DFT results

Within hybrid DFT (HSE06), PdFe2Cu2Ni2 in #2 is found to have a magnetic moment of 1.2 μB/atom.